Simulation summary

formula, symmetry, system, theory, remark, surface energy [J/m2]
orthorhombic CdS2Y4(011) surface, "Cmcm, orthorhombic", -, DFT-PBEsol, -, 1.11
hexagonal Al2CaP2(10-10) surface, "P63/mmc, hexagonal", -, DFT-r2SCAN, -, 0.87
trigonal Mg5NbRh6(01-13) surface, "P-3m1, trigonal", -, DFT-r2SCAN, -, 1.94
orthorhombic Al4MgNi(112) surface, "Cmcm, orthorhombic", spin polarisation off, DFT-r2SCAN, -, 1.13
orthorhombic Dy2Ni3Si5(021) surface, "Ibam, orthorhombic", spin polarisation off, DFT-r2SCAN, -, 1.58
monoclinic Al4O8Zr(20-1) surface, "C2/m, monoclinic", -, DFT-r2SCAN, -, 0.97
cubic InPrPt4(331) surface, "F-43m, cubic", -, DFT-r2SCAN, -, 1.37
hexagonal Ge3Y5(10-11) surface, "P63/mcm, hexagonal", -, r²SCAN+rVV10, -, 1.51
triclinic La8O32TaV7(100) surface, "P1, triclinic", -, DFT-r2SCAN, -, 0.57
YMgCu10, R3m, (11-26) surface, DFT-r2SCAN, -, 1.49
triclinic Cd15Mg8PbS24(11-1) surface, "P1, triclinic", -, DFT-r2SCAN, -, 0.45
tetragonal Sr2NiWO6 (strontium nickel tungstate), "I4/m, tetragonal", (101)-oriented surface, r²SCAN+U+rVV10, may be polar, 2.05
Ag2In2GeSe6, Cc, (010) surface, DFT-r2SCAN, perhaps lowered by a distortion, 0.39
monoclinic BiSe2 (bismuth diselenide), "C2/m, monoclinic", (311)-oriented surface, r²SCAN+rVV10, -, 0.43
monoclinic PPd6(10-2) surface, "P21/c, monoclinic", -, DFT-r2SCAN, -, 1.46
zinc-blende cadmium selenide(331) surface, -, -, DFT-r2SCAN, may be polar, 0.53